Simulation summary

amorphous InGaZnO4 surface model (OH coverage = 6.9 nm⁻²), band of the bend of OH bonded to Al and In (the higher in wavenumber of 2 such; one mode per cell) at the reacting site before the step O-AlCl2* + H2O → O-AlCl(OH)* + HCl (earlier: AlCl3 monomer binds at O-H and loses Cl as HCl), simulation cell of 1.2 nm²
functional: PBEsol
remark: not checked against measurements; one small patch, and a learned potential made the glass
IIR per cell (E ⊥ surface): 6.0 km/mol

bixbyite indium sesquioxide, substitutional P impurity at the O site, q = +3, P relaxed off-site to a vacancy–interstitial-like geometry, no electron–phonon scattering, defect density 1e20 cm⁻³
functional: PBEsol (partly with r²SCAN force constants) + T-matrix and Boltzmann transport
remark: the same calculation in r2SCAN missed its lab check on dopants that give free carriers
lattice thermal conductivity κL at 300 K in the mass-only approximation for defect scattering: 12.8 W/mK

α-quartz silicon(IV) oxide, substitutional As impurity at the Si site next to a substitutional Zr impurity at the Si site, total spin moment of 0 μB in the +1 charge state and 1 μB in the 0 charge state
functional: HISS
remark: one charge is never the lowest (negative U); other motions may carry the capture; one vibration describes it poorly; such barriers missed their lab check, and real ones can be far lower
nonradiative electron capture barrier in the Marcus approximation, charge state +1 before capture: 0.03 eV

ZrSSe/SnSe2 heterobilayer (ZrSSe on top, Se-Zr-S from the bottom) with the top layer slid 7/12 of the long cell diagonal from AbC CaB stacking, site labels read bottom to top with capitals for anions, layers strained to one common lattice, AbC AbC stacking at 1/3
functional: r²SCAN+rVV10
remark: not checked against measurements
total energy relative to the AbC AbC-stacked bilayer: 20.12 meV per unit cell
interlayer distance between facing atomic planes: 3.238 Å
change in electrostatic potential from the bottom vacuum to the top vacuum: 100.5 mV

AlAs (F-43m) with C replacing 3.12% of the As atoms (6.8×10²⁰ cm⁻³), periodically doped with neutral impurities, r2SCAN cell parameters from before doping, excluding SOC
functional: LAK on r²SCAN geometries
remark: not checked against measurements
v_doped/v_undoped (band velocity at the Fermi surface, supercell folding corrected): 0.98
spectral weight retained by the unfolded band at EF: 93 %
proportion of the band's wavefunction weight on C sites at E = EF: 1.1 %
replaced-atom character of the undoped band at the Fermi surface: 2.6 %

gaseous MoH2F, name: fluorodihydridomolybdenum
functional: binary-encounter-Bethe (BEB) theory on G0W0 levels//ωB97X-D3(BJ)
remark: not checked against measurements
total electron impact ionisation cross-section at 10 eV: 0.0845 Å²
total electron impact ionisation cross-section at 12 eV: 0.463 Å²
total electron impact ionisation cross-section at 15 eV: 1.52 Å²
total electron impact ionisation cross-section at 20 eV: 3.32 Å²
total electron impact ionisation cross-section at 30 eV: 5.54 Å²
total electron impact ionisation cross-section at 50 eV: 7.19 Å²

gas-phase dissociation YCp2(SH) → YCp2 + SH
functional: PBE0-D3(BJ)//ωB97X-D3(BJ)
remark: not checked against measurements
bond dissociation energy (BDE) at 0 K: 4.22 eV

Ir(CH2CHCH2)3(a) → Ir(CH2CHCH2)2(a) + CH2CHCH2(a) on oxygen-precovered iridium (111) at 7.4 O nm⁻², A = 1.61 nm²
functional: r²SCAN+rVV10//rev-vdW-DF2
remark: the same calculation in rev-vdW-DF2 missed its lab check on clean surfaces' barriers
forward activation barrier from the adsorbed reactant: 0.19 eV

surface reaction H2(a) → 2 H(a) on ruthenium (10-15) precovered with 1.8 dmbd molecules per square nanometre, 1.69 nm² cell, dmbd: 2,3-dimethylbutadiene
functional: RPBE//rev-vdW-DF2
remark: an adsorbed state may be short-lived; it may split as it lands; no saddle was found on the path
maximum energy along the proposed reaction path, relative to the adsorbed reactant: 0.00 eV

indium monophosphide (InP), substitutional Be impurity at the In site next to a substitutional N impurity at the P site, charge +2, Cs symmetry, local vibrational mode: the 9th highest of 9 found about its light atoms, in a phonon gap
functional: r2SCAN
fraction of the mode's kinetic energy localized on the defect's N atom: 0.45
mode KE fraction on one P at 2.16 Å from defect Be (higher of 2 values): 0.05
squared amplitude of the normalised mass-weighted eigenvector on a P atom 2.16 Å from the defect Be, smaller of 2 such values: 0.04
mode KE fraction on one P (1.62 Å from defect N): 0.04
normalised kinetic energy distribution (KED) weight of the In atom contributing more to the mode out of 2 nearby: 0.04
fraction of the mode's kinetic energy on a nearby In atom (smaller contribution of 2 such atoms): 0.03

aluminium nitride (AlN), substitutional Ni impurity at the Al site, charge state -2, total spin 1/2, point group approx. Cs
functional: r²SCAN on HSE06 geometries
integrated spin density summed over all Al sites: -0.02 electrons
integrated spin density summed over all N sites: 0.07 electrons
integrated spin density summed over all Ni sites: 0.95 electrons

bare Ta(110), Br atom (bonded to 4 Ta of the surface) of reacted HBr (split into Br (on Ta) and H (on Ta)), coverage 0.81 per nm²
functional: r²SCAN+rVV10
remark: other products may be lower
shortest Br–Ta bond length to the surface: 2.65 Å
longest Br–Ta bond length to the surface: 3.21 Å
height h above the top non-H atom of the adsorbate-free slab: 2.0 Å

magnesium monoxide (MgO), substitutional vanadium impurity at the Mg site, charge +2, spin 1/2, about D4h symmetry, nucleus: V with 6 O at 1.90 to 1.99 Å, part of the defect and with the most spin
functional: r²SCAN on HSE06 geometries
∫(ρ↑ − ρ↓) dV over the atom's Voronoi cell: 0.963 electrons

amorphous In-Zn oxide (In:Zn = 1:5), O atom (bonded to 1 In and 3 Zn; 3.63 Å from the defect) at interstitial H (charge -1; as a hydroxyl; nearest metals Zn at 2.4 Å, Zn at 2.4 Å, Zn at 2.5 Å, Zn at 2.6 Å and Zn at 2.6 Å)
functional: LAK on r²SCAN geometries
remark: such values missed their lab check; a learned potential made the glass; it may ionize in a larger cell; metals trap two of the electrons, and in HSE06 such forms are almost never as stable as charge +1; includes a lasting rearrangement of the glass
C_Q(¹⁷O): -2.32 MHz

uncovered (110) face of molybdenum, band of the in-plane vibration of H bonded to three Mo (mixed with the up-and-down vibration of H bonded to three Mo; the higher in wavenumber of 2 such; one mode per cell) at the reacting site after the step Et* → CH2=CH2* + H* (earlier: Et is adsorbed alone), simulation cell of 1.1 nm²
functional: PBEsol
remark: such values missed their lab check in r2SCAN+rVV10; the product may have lower forms
harmonic vibrational wavenumber ν̃: 866 cm^-1

a-InGaZnO (In:Ga:Zn = 1:2:1), Ga atom (bonded to 5 O; to 6 O without the defect; 3.73 Å from the defect) at interstitial H (charge -1; as a hydroxyl; nearest metals Zn at 2.3 Å, Zn at 2.4 Å, Zn at 2.6 Å, Ga at 2.8 Å and Ga at 3.5 Å)
functional: r2SCAN
remark: such values missed their lab check; a learned potential made the glass; metals trap two of the electrons, and in HSE06 such forms are almost never as stable as charge +1; includes a lasting rearrangement of the glass
C_Q(⁷¹Ga): 14.6 MHz
EFG tensor asymmetry: 0.26

rutile titanium(IV) oxide (space group P42/mnm), substitutional Ni impurity at the Ti site, charge +1, spin 1/2, about C1 symmetry, nucleus: O with 1 Ni at 1.88 Å and 2 Ti at 1.90 to 2.07 Å, 2.62 Å from the atom with the most spin
functional: HSE06
remark: this charge is never the stable one; the ground state is unsure
¹⁷O A-tensor eigenvalue of smallest magnitude: -0.71 MHz
¹⁷O principal hyperfine coupling constant (middle by magnitude): -1.55 MHz
largest-magnitude principal value of the ¹⁷O hyperfine tensor: -14.9 MHz
core-polarisation term of the isotropic ¹⁷O HFCC: 3.29 MHz

W (space group Pm-3n), Mn migration by the interstitial mechanism
functional: RPBE on r²SCAN geometries
remark: the same calculation in r2SCAN missed its lab check
highest transition-state energy, with the substitutional dopant as the zero of energy: 5.35 eV

Mo2N (space group I41/amd), Pd on N's site
functional: PBEsol on r²SCAN geometries
remark: not checked against measurements; the host's order may not be its lowest; the perfect host can distort, which makes this less sure
E_sol(Pd) vs. bulk Pd and N2: 6.32 eV

rutile SnO2 (space group P42/mnm), Sb on Sn's site next to a vacancy of Sn, charge -2, spin 1/2, about C1 symmetry, nucleus: Sn with 6 O at 2.02 to 2.08 Å, 2.06 Å from the atom with the most spin
functional: DD-PBE0 on HSE06 geometries
remark: not fully relaxed; the isotropic part lacks core polarization
isotropic ¹¹⁹Sn hyperfine coupling constant A_iso: 246 MHz
anisotropic ¹¹⁹Sn hyperfine coupling constant b (A∥ = a + 2b): 5.27 MHz

amorphous ternary oxide containing gallium and zinc in a mole ratio of 2 to 1, Ga atom (bonded to 4 O and 1 H; to 4 O without the defect; 1.87 Å from the defect) at interstitial H (charge -1; as H on metal; nearest metals Zn at 1.6 Å, Ga at 1.9 Å, Ga at 2.9 Å, Ga at 2.9 Å and Ga at 3.0 Å)
functional: r2SCAN
remark: such values missed their lab check; a learned potential made the glass; usually not the lowest form at this charge
C_Q(⁷¹Ga): 12.9 MHz
EFG tensor asymmetry: 0.72

clean GaN(10-10) surface, etch step *GaBr + HBr(g) → *GaBr-Br + H (on 1 N), where Br is shared with Ga (HBr splitting its H-Br bond; once the site has reacted with 1 HBr), in-plane cell area of 0.99 nm²
functional: r²SCAN+rVV10
highest occupied level of the slab relative to the vacuum level before reaction: -6.33 eV
position of the slab's lowest empty level prior to reaction, with the vacuum level set to zero: -4.34 eV

gas-phase protolysis MnCp2 + CH3C(O)OH → Mn(CH3C(O)O)Cp + CpH
functional: PW6B95-D3(BJ)//ωB97X-D3(BJ)
remark: the same calculation in ωB97M-V missed its lab check on transition metals' reaction enthalpies; a ground state's spin is unsure
enthalpy of reaction at 298 K: -28.2 kJ/mol

CoCl adsorbate on the CoAl(110) slab with mixed Al–Co termination and a pre-existing H adlayer of 6.6 atoms/nm², A = 0.91 nm²
functional: rev-vdW-DF2
shortest Co_ads–Co_surf distance: 2.25 Å
nearest surface Al distance from adsorbate Co: 2.58 Å
Co–Cl bond length in the adsorbate: 2.09 Å